Simulation summary

At the transition-state theory on r²SCAN+rVV10 level, the reaction Si-CH3 + HF → Si-F + CH4 of one molecule with one Si-CH3 bond in methyl-terminated OSG (SiCOH) with Me/Si = 1.0 (Si$_{22}$C$_{22}$O$_{33}$H$_{66}$ cell) (at one 1.84 Å bond picked as typical, with the attacked Si bonded to 3 O and 1 C, and the leaving C to 3 H and 1 Si at angles of 109°, 111° and 113° to the bond) (remark: not checked against measurements; the glass is a bond-switching model; no tunnelling or back reaction) shows a log10 of the attempt frequency in s⁻¹ at 25 °C, including the zero-point energy factor of 13.4, a log10 rate coefficient (s⁻¹, molecule already at the bond, 400 °C) of -1.3, a log10 of the rate in s⁻¹, normalized per bond, at the equilibrium gas loading for 1 bar and 400 °C of -4.7, a log10 of the attempt frequency in s⁻¹ at 400 °C, including the zero-point energy factor of 12.5, a log10 rate coefficient (s⁻¹, molecule already at the bond, 900 °C) of 4.3 and a log10 of the rate in s⁻¹, normalized per bond, at the equilibrium gas loading for 1 bar and 900 °C of -0.2. According to r2SCAN, an O atom (bonded to 3 In at 2.06 to 2.18 Å) in amorphous In-Ga-Zn-O (In:Ga:Zn = 5:1:3) (defect-free, quenched sample 3) (remark: such values missed their lab check; a learned potential made the glass) has an oxygen-17 quadrupolar coupling C_Q of 4.85 MHz and an asymmetry η$_Q$ of the quadrupole coupling tensor of 0.39. According to HSE06 on r²SCAN+rVV10 geometries, tetragonal (P42/nmc) Hf0.5Zr0.5O2 with Lu on 6.25% of the cation sites and compensating vacancies on 1.56% of the O sites (stress-free, one quasi-random Hf15Zr15Lu2O63 cell) (remark: not checked against measurements) has a calculated band gap (counting any defect levels) of 5.74 eV. At the DD-PBE0 level, a-InGaZnO (In:Ga:Zn = 4:2:3) with one O atom replaced by Cl (at an O site originally bonded to Ga at 1.82 Å, Zn at 1.97 Å, Zn at 2.02 Å, In at 2.26 Å, Fermi level at the conduction band minimum, against ½Cl2 and ½O2) (remark: a learned potential made the glass; not checked against measurements; one site in one model; includes a lasting rearrangement of the glass) shows an E$_{form}$, charge state +1 of 2.27 eV and an E$_{form}$, charge state -1 of 3.15 eV.